LiBS₂ (lithium metathioborate) in P3m1, trigonal by DFT-LDA (remark: without LO-TO splitting) => highest-frequency Γ mode without LO–TO splitting 935 cm⁻¹
Al₄SbN₃ in Cm, monoclinic, lattice parameters set to Al₄AsN₃ values by r²SCAN => average nearest-neighbor distance 1.955 Å, mean distance between the antimony site and the 4 closest atoms 2.396 Å